compound & symmetry & system & theory & result \\
\hline
rutile MgF2 & P42/mnm & (110) surface, 9.8 Å film & PET-OMat-S (machine-learned potential) & specific surface energy 0.65 J/m² \\
PbHg2Zn3Se6 & Cm & - & PBE0 & computed energy gap 2.38 eV \\